triclinic Sn5TeSe5 in P-1
functional: PBEsol
mean density of states in a window of roughly ±0.4 eV centred on EF: 0.431 states/eV per atom